Formula	Space group	Case	Theory	Remark	Result
surface reaction HN(CH₃)₂(ads) → N(CH₃)₂(ads) + H(ads) on ScSi(010) with mixed Sc/Si termination (c < a < b)	-	-	rev-vdW-DF2	not checked against measurements	energy change of the surface reaction, each species adsorbed on its own -0.37 eV
H-saturated 4H-SiC(112̄0)	-	neutral N atom on Si's site, cell cross-section 1.07 nm² parallel to the surface	r2SCAN+rVV10	includes a rearrangement of the surface; the dopant has lost some of that site's bonds	average distance from the nitrogen atom in the uppermost atomic layer to the host atoms bonded to it 1.50 Å; average bond distance ⟨r⟩ to the surrounding host atoms for N in the second atomic plane 1.54 Å; average N–host bond length for N in the third atomic layer 1.57 Å; fourth-layer mean N–host bond length 1.58 Å
alpha-cristobalite SiO₂ (101) surface, single silanol coverage 4.9 /nm²	-	reaction O-SbCl2* + H2O → O-SbCl(OH)* + HCl (co-reactant's ligand exchange; following O-H* + SbCl3 → O-SbCl2* + HCl; the grafted Sb is bonded to one O of the surface), cell cross-section 1.63 nm² parallel to the surface	RPBE//r2SCAN+rVV10	r2SCAN+rVV10 missed its lab check on barriers; a barrierless path may exist; the products lie above the transition state; the saddle covers only part of the step	activation barrier from the adsorbed state 0.75 eV; ΔE‡ measured from the infinitely separated reactants 0.37 eV; Ea,overall incl. desorption (largest energy increase from any state to a later one) 0.83 eV
TiTaN2	I41/amd	Bi migration by the vacancy mechanism, an ordered alloy, on N's site, paired with a vacancy of N	optB86b-vdW on r2SCAN geometries	the same calculation in r2SCAN missed its lab check; diffusion in real samples may be far faster	Ea for diffusion, equilibrium cv, vs. N₂ 4.20 eV
rutile O₂Ti	P4₂/mnm	tantalum-on-titanium substitution (TaTi), charge 0, spin 1/2, about C2v symmetry, nucleus: Ti with 6 O at 1.93 to 2.00 Å, 3.56 Å from the atom with the most spin, mean of 2 alike	DD-PBE0 on HSE06 geometries	hardly checked against measurements for such a metal; the defect's images may have set the spin's place; much of the isotropic part may be the PAW potential's error; the orbital term is left out, and may be large	A_iso(⁴⁷Ti) -2.17 MHz
wurtzite OZn	-	lithium–copper defect pair (LiZn–CuZn), charge 0, spin 1, about Cs symmetry, nucleus: O with 1 Cu at 1.85 Å, 2 Zn at 1.97 Å and 1 Li at 2.17 Å, 1.85 Å from the atom with the most spin	DD-PBE0 on HSE06 geometries	-	a_iso(¹⁷O) -17.3 MHz; ¹⁷O anisotropic HFCC A_aniso (A∥ = A_iso + 2A_aniso) -21.6 MHz; eQV_zz/h at the ¹⁷O nucleus -4.93 MHz; Voronoi spin population of the atom 0.313 electrons
bixbyite O₃Sc₂	-	vacancy–aluminum defect pair (VSc–AlSc), C1 geometry, q = 0	RPBE at r2SCAN's lattice	-	average distance between the defect Al atom and 2 neighboring O atoms 1.824 Å; length of the defect's O-O bond 1.350 Å
gas-phase conversion of B(CH₃)₂(NH₂) to B(CH₃)(NH₂)₂ via protonolysis by NH₃ with release of CH₄	-	-	CCSD(T)//ωB97X-D3(BJ)	the same calculation in ωB97M-V missed its lab check on activation energies	enthalpy of the singlet transition state relative to the separated reactants at 298 K 173.0 kJ mol⁻¹
GaSb-I	-	vacancy on the antimony sublattice (VSb), net spin moment: 1 μB for charge 0, 0 μB for charge -1	HISS + one-dimensional multiphonon theory with HSE06 coupling	one charge is never the lowest (negative U); the same atoms are lower as another defect; one vibration describes it poorly; from an extrapolated curve; near or past the s-wave limit, so it only shows fast capture; such values missed their lab check badly, and real capture can be far faster	direct multiphonon hole capture cross-section at 300 K, charge state -1 2.5e-13 cm²
P-4m2 phase of GaAlAs₂ with beryllium substituted for 3.12% of its gallium atoms (3.4×10²⁰ dopants per cm³)	-	ordered alloy, neutral dopants in a periodic supercell, undoped r2SCAN lattice parameters, without SOC	TASK on r2SCAN geometries	the same calculation in HSE06 missed its lab check	computed band gap change of the undoped host at the same hole concentration in a jellium background 0.007 eV; hole optical mass in the jellium-doped pure host at equal carrier density 0.465 m₀; unscreened plasma frequency ħω_p (undoped host, same hole density, compensating jellium) 1.01 eV
β-Si3N4(0001) with 6.0 NH2 and 6.0 NH per nm²	-	band of the free N-H stretch of hydrogen-bonded NH2 bonded to Si (one mode per cell) at the reacting site before the step N-HfCl(NH2)2* + NH3 → N-Hf(NH2)3* + HCl (earlier: HfCl4 binds at N-H and loses Cl as HCl, then NH3 replaces the grafted group's Cl with NH2, releasing HCl (twice)), 1.5 nm² cell	PBEsol	not checked against measurements; rough, from few k-points	per-cell infrared absorption intensity summed over x and y in the surface plane 32 km/mol
amorphous Ga-Zn oxide (Ga:Zn = 1:5)	-	O atom (of those within 4 Å) whose 1s level changes most at an O vacancy (charge +2)	r2SCAN with half a core hole	such values missed their lab check; a learned potential made the glass; some sites include a lasting rearrangement of the glass	O K-edge XANES onset shift vs. the same atom without the defect (max of 29 sites) 0.36 eV; standard deviation (1σ) of the O K-edge absorption onset shift over 29 sites 0.34 eV; site-averaged O K-edge onset shift ΔE_onset for O bonded to 1 Ga and 2 Zn (5 sites, relative to the same atom in the defect-free cell) -0.33 eV; site-averaged O K-edge onset shift ΔE_onset for O bonded to 1 Ga and 3 Zn (12 sites, relative to the same atom in the defect-free cell) -0.29 eV; O K-edge XANES onset-energy shift relative to the defect-free host at the same atom, averaged over the 3 sites coordinated by 3 Zn -0.43 eV; O K-edge XANES onset-energy shift relative to the defect-free host at the same atom, averaged over the 7 sites coordinated by 4 Zn -0.05 eV
amorphous Al₂O₃ capped with amorphous ZrO₂	-	Zr atom (bonded to 6 O at 2.04 to 2.16 Å; 2.4 Å from the defect's centre; 2.8 Å into the amorphous ZrO2 from the interface) at an O vacancy (charge +2; 1.9 Å into the amorphous ZrO2 from the interface) in a stack	r2SCAN ΔSCF on HSE06 geometries	atoms' shifts narrowly missed their lab check; one small model of the interface; includes a wider rearrangement of the stack; atoms move off their sites; the defect has rebonded away from its first site	Zr 3d core-level shift with respect to the mean binding energy in the interior of a-ZrO₂ without the defect 0.56 eV
gas-phase ion-pair formation e⁻ + PtHMe(cod) → PtHMe⁻ + cod⁺ + e⁻	-	cod: 1,5-cyclooctadiene	r2SCAN-D4//ωB97X-D3(BJ)	not checked against measurements	thermochemical threshold at 0 K 10.08 eV
amorphous In-Ga oxide (In:Ga = 2:1)	-	O atom (bonded to 3 In and 1 Ga; 2.65 Å from the defect) at an O vacancy holding one H (charge -1; as H on metal; the missing O was bonded to 2 In and 1 Ga; nearest metals In at 1.6 Å, Ga at 1.8 Å, In at 2.2 Å, In at 3.5 Å and In at 3.5 Å)	r2SCAN	such values missed their lab check; a learned potential made the glass; it may ionize in a larger cell; metals trap two of the electrons, and in HSE06 such forms are almost never as stable as charge +1	electric quadrupole coupling constant C_Q of the O-17 nucleus 2.21 MHz; asymmetry parameter of the nuclear quadrupole interaction 0.77
amorphous InGaZnO₄ capped with amorphous SiO₂	-	O atom (bonded to 2 In at 2.07 to 2.11 Å and 1 W at 2.22 Å; bonded to the added W; 6.0 Å into the amorphous InGaZnO4 from the other interface) at W on Ga's site with added H (charge +4; 6.8 Å into the amorphous InGaZnO4 from the interface) in a stack	HSE06 ΔSCF	atoms' shifts narrowly missed their lab check; one small model of the interface; includes a wider rearrangement of the stack; an unsure alignment	O 1s core-level shift with respect to the mean binding energy in the interior of a-InGaZnO₄ without the defect 0.78 eV
Si–N scission of a water-solvated silicon nitride cluster (Si(NHSiH₃)₂(NH₂)-NH₂) by H₃PO₄ in combination with the H₃O⁺ cation	-	3 more waters included explicitly, 1 mol dm⁻³ etchant with its components already associated, proceeds associatively	ωB97M-V/C-PCM//B3LYP-D4	this method missed its lab check; ωB97M-V's Si-N barriers are far below those from measured etch rates	overall free-energy barrier ΔG‡ (25 °C, largest climb from the reactants or any earlier minimum) 20.6 kJ mol⁻¹; log10 of the pseudo-first-order Eyring rate constant per bond in s⁻¹ at 25 °C and 1 mol/L preassociated etchant 9.2
perovskite polymorph of KTaO₃	-	(111) film at 0% biaxial strain, space group Pm-3m	r2SCAN+rVV10	not checked against measurements	relative contribution of O orbitals to the VB edge 1; fractional contribution of tantalum to the conduction band edge 0.94
aqueous cleavage of the Si-P bond of SiH2(OH)-PH2 (a cluster model of phosphorus-doped silicon) by OH⁻ with N(CH3)4⁺	-	3 more waters included explicitly, 1 mol dm⁻³ etchant with its components already associated, proceeds associatively	ωB97M-V/SMD//B3LYP-D4	this method missed its lab check	ΔG of the reactant complex vs. separated reactants (25 °C) -19.8 kJ mol⁻¹; G_rel of the Si–O bond-forming, H-transfer transition state TS1 (25 °C, zero at separated reactants) 33.5 kJ mol⁻¹; free-energy difference at 25 °C (first intermediate, an adduct, minus separated reactants) -5.4 kJ mol⁻¹; free energy of intermediate 2, with the bond cleaved and a new group on the centre, relative to the isolated reactants at 25 °C -31.7 kJ mol⁻¹; Gibbs free energy change at 25 °C from the isolated reactants to the third transition state (transfer of hydrogen) -25.1 kJ mol⁻¹; Gibbs free energy change from the separated reactants to the product complex at 25 °C -85.6 kJ mol⁻¹
AlN(0001) covered with ¾ F per top-layer Al	-	recoil ejection of AlF from the surface, AlF with 3 Al-N bonds to the surface given a translational kick straight out along the normal, its Al starting 1.67 Å under the highest atom, in a 1.00 nm² cell at 0 K	HSE06 on r2SCAN geometries	not checked against measurements	energy to remove a neutral AlF fragment to infinity without any relaxation 9.42 eV
reaction Rh(acac)(cod)* → Rh(cyclo[CH2CH2CHCHCH2CHCHCH])(acac)* + H* on Rh(211) precovered with 7.9 NH per nm²	-	1.78 nm² cell, acac: acetylacetonate, cod: 1,5-cyclooctadiene	RPBE//rev-vdW-DF2	the surface itself rearranges; the clean surface was searched harder than the layer; it binds differently on the clean surface	transition-state energy relative to that on the clean surface, both referenced to the gas phase 1.81 eV
lone Bi ad-atom directly on GaN(101̄0), with no layer in between	-	-	transition-state theory on r2SCAN+rVV10	this method missed its lab check on barriers; the search for paths was incomplete; a saddle lies slightly off the traced path; assumes that the spin changes freely along the path	per-path rate constant for hopping in the direction with the second-lowest barrier at 25 °C 5.4e-11 s⁻¹; per-path rate constant for hopping in the direction with the second-lowest barrier at 100 °C 2.6e-06 s⁻¹; per-path rate constant for hopping in the direction with the second-lowest barrier at 250 °C 0.56 s⁻¹; per-path rate constant for hopping in the direction with the second-lowest barrier at 400 °C 510 s⁻¹
IrH(PF₃)₄(a) → Ir(PF₃)₄(a) + H(a) on the Ir(111) surface with a preadsorbed oxygen density of 5.0 atoms/nm²	-	1.61 nm² of surface per periodic cell	rev-vdW-DF2	the saddle is mainly another motion than the bond's breaking	length of the breaking Ir-H bond in the transition state 1.92 Å; modulus of the imaginary harmonic frequency of the transition structure on a rigid slab 70 cm⁻¹; q_ads(TS), net Bader charge 0.35 e; ΔZPE‡ (forward) -0.05 eV
alpha-Al₂O₃	R3̄c	magnesium–carbon defect pair (MgAl–CAl), charge +2, spin 1, about C1 symmetry, nucleus: O with 3 Al at 1.86 to 2.06 Å, 2.75 Å from the atom with the most spin	HSE06	-	PAW-sphere p spin population of the atom 0.618 electrons
amorphous Ga-Zn oxide (Ga:Zn = 1:2)	-	O atom (bonded to 2 Ga and 1 Zn; 3.98 Å from the defect) at interstitial H (charge +1; as a hydroxyl; nearest metals Zn at 2.3 Å, Zn at 2.4 Å, Ga at 2.5 Å, Zn at 2.5 Å and Zn at 2.5 Å)	HSE06 on r2SCAN geometries	such values missed their lab check; a learned potential made the glass	electric quadrupole coupling constant C_Q of the O-17 nucleus 6.00 MHz
otherwise H-covered Si(110)	-	band of the symmetric Si-Cl stretch of Cl bonded to Si (one mode per cell) at the reacting site after the step SiHCl3(g) → SiHCl2* + Cl* (at two bonded surface atoms (bare Ge and bare Ge)), 1.3 nm² cell	rev-vdW-DF2	the product may have lower forms	average length of the stretching bonds 2.069 Å
gaseous TiCl3(NCO)	-	name: trichloro(isocyanato)titanium	G0W0@ωB97X-D3(BJ)//ωB97X-D3(BJ)	not checked against measurements	BE of occupied level 1 (levels counted from the highest, degeneracies grouped) 11.6 eV; BE of occupied level 2 (levels counted from the highest, degeneracies grouped) 11.9 eV; BE of occupied level 3 (levels counted from the highest, degeneracies grouped) 12.7 eV; BE of occupied level 4 (levels counted from the highest, degeneracies grouped) 12.9 eV; BE of occupied level 5 (levels counted from the highest, degeneracies grouped) 13.2 eV; BE of occupied level 6 (levels counted from the highest, degeneracies grouped) 13.5 eV
interstitial B in the subsurface of Si-terminated NbSi₂(101̄2)	-	B areal density 1.0 nm⁻², energetically preferred site in the top 2.15 Å of the solid	rev-vdW-DF2	-	frequency ν of the softest of the three localized B modes with the host held fixed 384 cm⁻¹; ν_mid(B) (middle of 3 modes, fixed host) 518 cm⁻¹; frequency ν of the stiffest of the three localized B modes with the host held fixed 591 cm⁻¹
4H-SiC	P63mc	Cl on C's site next to Ti on Si's site, 4H polytype, charge +1, spin 1, on the quasi-cubic site of C and the quasi-cubic site of Si, about Cs symmetry, nucleus: C with 4 Si at 1.86 to 1.89 Å, 6.72 Å from the atom with the most spin, mean of 2 alike	HSE06	the ground state is unsure	A_iso(¹³C) 18.0 MHz; dipolar ¹³C hyperfine coupling constant T (A∥ = a_iso + 2T) 0.65 MHz; Voronoi spin population of the atom 0.017 electrons; spin-up minus spin-down s occupation in the atom's PAW sphere 0.005 electrons; PAW-sphere p spin population of the atom 0.007 electrons
dissociation of adsorbed Si₂H₆ into 2 adsorbed SiH₃ on the Si-terminated NiSi₂(111) surface precovered with 15.6 Ni per nm²	-	1.15 nm² of surface per periodic cell	r2SCAN+rVV10//rev-vdW-DF2	not checked against measurements; the surface itself rearranges; an adsorbate has partly split	energy change of the surface reaction, each species adsorbed on its own -1.05 eV
clean Ta(110)	-	reaction ZnEt* → Zn* + Et* (further dissociation; following ZnEt2 → ZnEt* + Et*; the grafted Zn is bonded to three Ta of the surface), cell cross-section 1.23 nm² parallel to the surface	transition-state theory on rev-vdW-DF2//r2SCAN+rVV10	not checked against measurements	log10 of the rate constant in s⁻¹ at 100 °C 7.0; log10 of the rate constant in s⁻¹ at 200 °C 8.1; log10 of the rate constant in s⁻¹ at 300 °C 8.8; log10 of the rate constant in s⁻¹ at 400 °C 9.3
monoclinic HfO2	P21/c	Lu on Hf's site next to Nb on Hf's site, charge +1, spin 1/2, about C1 symmetry, nucleus: O with 3 Hf at 2.03 to 2.16 Å, 2.74 Å from the atom with the most spin	DD-PBE0 on HSE06 geometries	-	a_iso(¹⁷O) -9.96 MHz; ¹⁷O anisotropic HFCC A_aniso (A∥ = A_iso + 2A_aniso) -11.4 MHz; eQV_zz/h at the ¹⁷O nucleus -1.38 MHz; Voronoi spin population of the atom 0.066 electrons